DFT results

Sn solute atom in the Σ9 (221)/[11̄0] symmetric tilt GB of face-centred cubic Au, substituting on the most compressed Au site, one solute atom per 0.77 nm²; DFT-r2SCAN (remark: this method missed its lab check); segregation energy from a substitutional site in bulk Au (negative if bound): -0.05 eV